DFT (PBEsol) run on Hf₂MoB₂ (P4/mbm) finished: rise of pressure for each kelvin at fixed volume and 300 K by PBEsol = 3.82 MPa/K
Boltzmann equation in PET-MAD, on a structure that the potential relaxed and DFT didn't run on PtGeSe (Pca2₁), temperature: 300 finished: mean lattice thermal conductivity at 300 K by the Boltzmann equation in a learned potential = 15.87 W/(m K), lattice thermal conductivity in its best direction at 300 K by the Boltzmann equation in a learned potential = 17.27 W/(m K), lattice thermal conductivity in its worst direction at 300 K by the Boltzmann equation in a learned potential = 13.89 W/(m K), ratio of the best direction's lattice thermal conductivity to the worst's at 300 K by the Boltzmann equation in a learned potential = 1.24, mean lattice thermal conductivity with one isotope of each element at 300 K by the Boltzmann equation in a learned potential = 16.34 W/(m K), mean width of the phonons, as a share of their frequency, at 300 K by the Boltzmann equation in a learned potential = 0.4 %
r2SCAN meta-GGA run on LiLu₂Al (Fm3̄m) finished: calculated band gap = 0.00 eV
r²SCAN+rVV10 run on Ba₂NH (R3̄m) finished: static dielectric constant = 29.9
vdW-DF3-opt2 run on KF₅ (I4/mmm) finished: volume = 14.6 Å³ per atom
r²SCAN, of the electrons alone run on TlPbBr₃ (Cmcm) finished: birefringence = 0.115, refractive index = 2.225
r²SCAN, of the electrons alone, at long wavelengths run on CsGaO₂ (I4̄2d) finished: refractive index = 1.825, birefringence = 0.018
r²SCAN+rVV10 run on Na₂TeO₃ (P2₁/c) finished: density = 4.37 g/cm³, cohesive energy = 3.89 eV/atom
r²SCAN+rVV10 run on vacancy-ordered double perovskite Rb₂HfBr₆ (Fm3̄m) finished: mean mass of the heavier carrier = 1.65 mₑ
r2SCAN meta-GGA run on Y2ThH9 (Immm) finished: volume = 9.2 Å³ per atom
r²SCAN+rVV10 run on CaSnTe₂ (P4/nmm) finished: formation energy = -1.09 eV per atom
r²SCAN+U run on Cs2LiCoF6 (P-3m1) finished: magnetic moment = 0.00 μB per atom